Formula; System; Theory; Average distance between the defect C atom and 3 neighboring B atoms [Å]
c-BN; pair made of a substitutional carbon impurity at the nitrogen site and a substitutional magnesium impurity at the boron site, charge -1, C3v symmetry; RPBE at r2SCAN's lattice; 1.529